crystal & system & theory & remark & result \\
\hline
pair of neutral S and Ge atoms in vacuum & lowest state found, impact parameter b = 0, vs. E$_{cm}$ & scalar-relativistic Hartree-Fock & not checked against measurements & distance of closest approach (at 1 eV) 1.611 Å; distance of closest approach (at 3 eV) 1.551 Å; distance of closest approach (at 10 eV) 1.419 Å; distance of closest approach (at 30 eV) 1.226 Å; distance of closest approach (at 100 eV) 0.950 Å; distance of closest approach (at 300 eV) 0.712 Å \\
an isolated pair of neutral Co and Rh atoms & lowest electronic state found, head-on collision, by centre-of-mass energy & scalar-relativistic Hartree-Fock & not checked against measurements & distance of closest approach (at 3000 eV) 0.4282 Å \\
pair of neutral He and Pt atoms in vacuum & lowest state found, impact parameter b = 0, vs. E$_{cm}$ & scalar-relativistic r2SCAN & not checked against measurements & distance of closest approach (at 300 eV) 0.4754 Å; distance of closest approach (at 1000 eV) 0.3029 Å; distance of closest approach (at 3000 eV) 0.1854 Å \\
pair of neutral He and Au atoms in vacuum & lowest state found, impact parameter b = 0, vs. E$_{cm}$ & scalar-relativistic CCSD(T) & not checked against measurements & distance of closest approach (at 1000 eV) 0.3052 Å; distance of closest approach (at 3000 eV) 0.1863 Å \\
pair of neutral F and Si atoms in vacuum & lowest state found, impact parameter b = 0, vs. E$_{cm}$ & scalar-relativistic LDA & not checked against measurements & distance of closest approach (at 1 eV) 1.158 Å; distance of closest approach (at 3 eV) 1.128 Å; distance of closest approach (at 10 eV) 1.050 Å; distance of closest approach (at 30 eV) 0.927 Å; distance of closest approach (at 100 eV) 0.745 Å; distance of closest approach (at 300 eV) 0.519 Å \\
pair of neutral B and V atoms in vacuum & lowest state found, impact parameter b = 0, vs. E$_{cm}$ & scalar-relativistic LDA & not checked against measurements & distance of closest approach (at 1000 eV) 0.3076 Å; distance of closest approach (at 3000 eV) 0.185 Å \\
pair of neutral Co and Cs atoms in vacuum & lowest state found, impact parameter b = 0, vs. E$_{cm}$ & scalar-relativistic MP2 & not checked against measurements & distance of closest approach (at 100 eV) 1.083 Å; distance of closest approach (at 300 eV) 0.864 Å; distance of closest approach (at 1000 eV) 0.629 Å; distance of closest approach (at 3000 eV) 0.452 Å \\
pair of neutral O and Lu atoms in vacuum & lowest state found, impact parameter b = 0, vs. E$_{cm}$ & scalar-relativistic LDA & not checked against measurements & distance of closest approach (at 1 eV) 1.307 Å; distance of closest approach (at 3 eV) 1.275 Å; distance of closest approach (at 10 eV) 1.189 Å; distance of closest approach (at 30 eV) 1.047 Å; distance of closest approach (at 100 eV) 0.852 Å; distance of closest approach (at 300 eV) 0.667 Å \\
pair of neutral Pd and Au atoms in vacuum & lowest state found, impact parameter b = 0, vs. E$_{cm}$ & scalar-relativistic MP2 & not checked against measurements & distance of closest approach (at 1 eV) 2.000 Å; distance of closest approach (at 3 eV) 1.896 Å; distance of closest approach (at 10 eV) 1.715 Å; distance of closest approach (at 30 eV) 1.502 Å; distance of closest approach (at 100 eV) 1.234 Å \\
an isolated pair of neutral Ni and In atoms & lowest electronic state found, head-on collision, by centre-of-mass energy & scalar-relativistic PBE0 & not checked against measurements & distance of closest approach (at 1 eV) 1.894 Å; distance of closest approach (at 3 eV) 1.783 Å; distance of closest approach (at 10 eV) 1.580 Å; distance of closest approach (at 30 eV) 1.357 Å; distance of closest approach (at 100 eV) 1.095 Å; distance of closest approach (at 300 eV) 0.851 Å \\
pair of neutral Ge and Pt atoms in vacuum & lowest state found, impact parameter b = 0, vs. E$_{cm}$ & scalar-relativistic ωB97M-V & not checked against measurements; lacks spin-orbit coupling, which matters here & distance of closest approach (at 1 eV) 1.714 Å; distance of closest approach (at 3 eV) 1.664 Å; distance of closest approach (at 10 eV) 1.546 Å; distance of closest approach (at 30 eV) 1.375 Å; distance of closest approach (at 100 eV) 1.141 Å; distance of closest approach (at 300 eV) 0.908 Å \\
pair of neutral O and Co atoms in vacuum & lowest state found, impact parameter b = 0, vs. E$_{cm}$ & scalar-relativistic MP2 & not checked against measurements & distance of closest approach (at 1000 eV) 0.3794 Å; distance of closest approach (at 3000 eV) 0.2362 Å \\
pair of neutral Mg and Os atoms in vacuum & lowest state found, impact parameter b = 0, vs. E$_{cm}$ & scalar-relativistic Hartree-Fock & not checked against measurements & distance of closest approach (at 300 eV) 0.775 Å; distance of closest approach (at 1000 eV) 0.546 Å; distance of closest approach (at 3000 eV) 0.3777 Å \\
pair of neutral I and Hf atoms in vacuum & lowest state found, impact parameter b = 0, vs. E$_{cm}$ & scalar-relativistic PBE0 & not checked against measurements; lacks spin-orbit coupling, which matters here & distance of closest approach (at 1 eV) 2.052 Å; distance of closest approach (at 3 eV) 1.974 Å; distance of closest approach (at 10 eV) 1.805 Å; distance of closest approach (at 30 eV) 1.574 Å; distance of closest approach (at 100 eV) 1.268 Å \\
pair of neutral F and Tc atoms in vacuum & lowest state found, impact parameter b = 0, vs. E$_{cm}$ & scalar-relativistic PBE0 & not checked against measurements & distance of closest approach (at 1 eV) 1.419 Å; distance of closest approach (at 3 eV) 1.371 Å; distance of closest approach (at 10 eV) 1.253 Å; distance of closest approach (at 30 eV) 1.072 Å; distance of closest approach (at 100 eV) 0.848 Å; distance of closest approach (at 300 eV) 0.656 Å \\
pair of neutral Te and Lu atoms in vacuum & lowest state found, impact parameter b = 0, vs. E$_{cm}$ & scalar-relativistic Hartree-Fock & not checked against measurements & distance of closest approach (at 1000 eV) 0.738 Å; distance of closest approach (at 3000 eV) 0.544 Å \\
pair of neutral He and W atoms in vacuum & lowest state found, impact parameter b = 0, vs. E$_{cm}$ & scalar-relativistic r2SCAN & not checked against measurements & distance of closest approach (at 300 eV) 0.4719 Å; distance of closest approach (at 1000 eV) 0.2977 Å; distance of closest approach (at 3000 eV) 0.183 Å \\
an isolated pair of neutral C and I atoms & lowest electronic state found, head-on collision, by centre-of-mass energy & scalar-relativistic LDA & not checked against measurements & distance of closest approach (at 1 eV) 1.511 Å; distance of closest approach (at 3 eV) 1.455 Å; distance of closest approach (at 10 eV) 1.330 Å; distance of closest approach (at 30 eV) 1.151 Å; distance of closest approach (at 100 eV) 0.893 Å; distance of closest approach (at 300 eV) 0.653 Å \\
pair of neutral Ca and Tl atoms in vacuum & lowest state found, impact parameter b = 0, vs. E$_{cm}$ & scalar-relativistic ωB97M-V & not checked against measurements & distance of closest approach (at 300 eV) 0.885 Å; distance of closest approach (at 1000 eV) 0.642 Å; distance of closest approach (at 3000 eV) 0.4521 Å \\
pair of neutral Si and Ni atoms in vacuum & lowest state found, impact parameter b = 0, vs. E$_{cm}$ & scalar-relativistic PBE0 & not checked against measurements & distance of closest approach (at 1000 eV) 0.4569 Å; distance of closest approach (at 3000 eV) 0.3038 Å \\
pair of neutral H and Hg atoms in vacuum & lowest state found, impact parameter b = 0, vs. E$_{cm}$ & scalar-relativistic ωB97M-V & not checked against measurements & distance of closest approach (at 1 eV) 1.319 Å; distance of closest approach (at 3 eV) 1.189 Å; distance of closest approach (at 10 eV) 0.988 Å; distance of closest approach (at 30 eV) 0.778 Å; distance of closest approach (at 100 eV) 0.556 Å; distance of closest approach (at 300 eV) 0.3813 Å \\
pair of neutral B and Ag atoms in vacuum & lowest state found, impact parameter b = 0, vs. E$_{cm}$ & scalar-relativistic PBE0 & not checked against measurements & distance of closest approach (at 1000 eV) 0.388 Å; distance of closest approach (at 3000 eV) 0.247 Å \\
pair of neutral H and Os atoms in vacuum & lowest state found, impact parameter b = 0, vs. E$_{cm}$ & scalar-relativistic ωB97M-V & not checked against measurements; lacks spin-orbit coupling, which matters here & distance of closest approach (at 1 eV) 1.144 Å; distance of closest approach (at 3 eV) 1.075 Å; distance of closest approach (at 10 eV) 0.934 Å; distance of closest approach (at 30 eV) 0.754 Å; distance of closest approach (at 100 eV) 0.545 Å \\
pair of neutral Mg and Fe atoms in vacuum & lowest state found, impact parameter b = 0, vs. E$_{cm}$ & scalar-relativistic LDA & not checked against measurements & distance of closest approach (at 1000 eV) 0.4256 Å; distance of closest approach (at 3000 eV) 0.2803 Å \\
an isolated pair of neutral Fe and Xe atoms & lowest electronic state found, head-on collision, by centre-of-mass energy & scalar-relativistic MP2 & not checked against measurements & distance of closest approach (at 3 eV) 2.044 Å; distance of closest approach (at 10 eV) 1.683 Å; distance of closest approach (at 30 eV) 1.410 Å; distance of closest approach (at 300 eV) 0.872 Å; distance of closest approach (at 1000 eV) 0.624 Å \\
an isolated pair of neutral Ti and Rb atoms & lowest electronic state found, head-on collision, by centre-of-mass energy & scalar-relativistic r2SCAN & not checked against measurements & distance of closest approach (at 300 eV) 0.812 Å; distance of closest approach (at 1000 eV) 0.560 Å; distance of closest approach (at 3000 eV) 0.3867 Å \\
pair of neutral K and Ag atoms in vacuum & lowest state found, impact parameter b = 0, vs. E$_{cm}$ & scalar-relativistic Hartree-Fock & not checked against measurements & distance of closest approach (at 1000 eV) 0.587 Å; distance of closest approach (at 3000 eV) 0.3984 Å \\
pair of neutral Sn and Ta atoms in vacuum & lowest state found, impact parameter b = 0, vs. E$_{cm}$ & scalar-relativistic Hartree-Fock & not checked against measurements; lacks spin-orbit coupling, which matters here & distance of closest approach (at 1 eV) 2.249 Å; distance of closest approach (at 3 eV) 2.107 Å; distance of closest approach (at 10 eV) 1.838 Å; distance of closest approach (at 30 eV) 1.560 Å; distance of closest approach (at 100 eV) 1.251 Å \\
pair of neutral P and Hf atoms in vacuum & lowest state found, impact parameter b = 0, vs. E$_{cm}$ & scalar-relativistic CCSD(T) & not checked against measurements & distance of closest approach (at 1000 eV) 0.568 Å \\
pair of neutral Ru and Cd atoms in vacuum & lowest state found, impact parameter b = 0, vs. E$_{cm}$ & scalar-relativistic r2SCAN & not checked against measurements & distance of closest approach (at 1 eV) 2.141 Å; distance of closest approach (at 3 eV) 1.969 Å; distance of closest approach (at 10 eV) 1.733 Å; distance of closest approach (at 30 eV) 1.480 Å; distance of closest approach (at 100 eV) 1.189 Å; distance of closest approach (at 300 eV) 0.934 Å \\
an isolated pair of neutral W and Bi atoms & lowest electronic state found, head-on collision, by centre-of-mass energy & scalar-relativistic MP2 & not checked against measurements & distance of closest approach (at 300 eV) 1.040 Å \\
pair of neutral Se and Hg atoms in vacuum & lowest state found, impact parameter b = 0, vs. E$_{cm}$ & scalar-relativistic Hartree-Fock & not checked against measurements & distance of closest approach (at 1000 eV) 0.698 Å; distance of closest approach (at 3000 eV) 0.512 Å \\